Calculated properties

Within a collision-limit estimate on ωB97M(2)//PBE0-D3(BJ), the gas-phase reaction Fe(CO)4(CNMe) → Fe(CO)3(CNMe) + CO (CNMe: methyl isocyanide) (remark: not checked against measurements; far from the other functionals; a ground state's spin is unsure) is found to have an upper limit of log10 k∞ (k∞ in s⁻¹) at 200 °C of -9.1, an upper limit of log10 k∞ (k∞ in s⁻¹) at 300 °C of -4.1 and an upper limit of log10 k∞ (k∞ in s⁻¹) at 400 °C of -0.6.

the gas-phase reaction Ga(Me-amd)3 → Ga(Me-amd)2 + Me-amd (Me-amd: N,N'-dimethylacetamidinato) was studied in a collision-limit estimate on ωB97M-V//PBE0-D3(BJ) (remark: not checked against measurements), where its upper limit of log10 k∞ (k∞ in s⁻¹) at 200 °C equals -18.6, its upper limit of log10 k∞ (k∞ in s⁻¹) at 300 °C equals -11.6 and its upper limit of log10 k∞ (k∞ in s⁻¹) at 400 °C equals -6.8.

the gas-phase reaction Pt(PF3)4 → Pt(PF3)3 + PF3 was studied in a collision-limit estimate on ωB97M(2)//PBE0-D3(BJ) (remark: not checked against measurements), where its upper limit of log10 k∞ (k∞ in s⁻¹) at 200 °C equals 6.9, its upper limit of log10 k∞ (k∞ in s⁻¹) at 300 °C equals 9.3 and its upper limit of log10 k∞ (k∞ in s⁻¹) at 400 °C equals 11.0.

Within a collision-limit estimate on ωB97M-V//PBE0-D3(BJ), the gas-phase reaction TiH(OMe)3 → Ti(OMe)3 + H (remark: not checked against measurements) is found to have an upper limit of log10 k∞ (k∞ in s⁻¹) at 200 °C of -9.6, an upper limit of log10 k∞ (k∞ in s⁻¹) at 300 °C of -4.9 and an upper limit of log10 k∞ (k∞ in s⁻¹) at 400 °C of -1.6.

the gas-phase reaction W(CO)5(NCMe) → W(CO)4(NCMe) + CO (NCMe: acetonitrile) was studied in a collision-limit estimate on ωB97M-V//PBE0-D3(BJ) (remark: not checked against measurements), where its upper limit of log10 k∞ (k∞ in s⁻¹) at 200 °C equals -0.1, its upper limit of log10 k∞ (k∞ in s⁻¹) at 300 °C equals 3.1 and its upper limit of log10 k∞ (k∞ in s⁻¹) at 400 °C equals 5.4.

Within a collision-limit estimate on ωB97M(2)//PBE0-D3(BJ), the gas-phase reaction Hf(SiH3)4 → Hf(SiH3)3 + SiH3 (remark: not checked against measurements) is found to have an upper limit of log10 k∞ (k∞ in s⁻¹) at 400 °C of -1.2.

Within a collision-limit estimate on PBE0-D3(BJ), the gas-phase reaction Ir(C5Me5)(chd) → Ir(chd) + C5Me5 (chd: 1,3-cyclohexadiene) (remark: not checked against measurements) is found to have an upper limit of log10 k∞ (k∞ in s⁻¹) at 200 °C of -35.6, an upper limit of log10 k∞ (k∞ in s⁻¹) at 300 °C of -25.7 and an upper limit of log10 k∞ (k∞ in s⁻¹) at 400 °C of -18.8.

Within a collision-limit estimate on r²SCAN-D4//PBE0-D3(BJ), the gas-phase reaction B(SiCl3)Cl2 → BCl2 + SiCl3 (remark: not checked against measurements) is found to have an upper limit of log10 k∞ (k∞ in s⁻¹) at 200 °C of -17.3, an upper limit of log10 k∞ (k∞ in s⁻¹) at 300 °C of -10.9 and an upper limit of log10 k∞ (k∞ in s⁻¹) at 400 °C of -6.4.

the gas-phase reaction Rh(C5Me5)(CO)2 → Rh(CO)2 + C5Me5 was studied in a collision-limit estimate on ωB97M-V//PBE0-D3(BJ) (remark: not checked against measurements; unsure, as CCSD(T) disagrees), where its upper limit of log10 k∞ (k∞ in s⁻¹) at 200 °C equals -18.9, its upper limit of log10 k∞ (k∞ in s⁻¹) at 300 °C equals -12.1 and its upper limit of log10 k∞ (k∞ in s⁻¹) at 400 °C equals -7.3.

Within a collision-limit estimate on CCSD(T)//PBE0-D3(BJ), the gas-phase reaction [AlMe2Et]2 → 2 AlMe2Et (remark: not checked against measurements; at the collision or kT/h limit) is found to have an upper limit of log10 k∞ (k∞ in s⁻¹) at 300 °C of 13.1.

Within a collision-limit estimate on PBE0-D3(BJ), the gas-phase reaction [AlCl2(OAc)]2 → 2 AlCl2(OAc) (remark: not checked against measurements) is found to have an upper limit of log10 k∞ (k∞ in s⁻¹) at 200 °C of 2.8, an upper limit of log10 k∞ (k∞ in s⁻¹) at 300 °C of 5.7 and an upper limit of log10 k∞ (k∞ in s⁻¹) at 400 °C of 7.7.